First-principles data

Q: What does r2SCAN give for Pm29CdN29S in P4/m (remark: 4f moments left out)?
A: The magnetic moment is 0.0 μB/atom.

Q: What does r2SCAN give for Co3Rh4Ge in I4/mmm (no spin)?
A: The density is 11.08 g/cm³, the cohesive energy is 4.88 eV/atom and the states at Fermi level is 1.373 per eV per atom.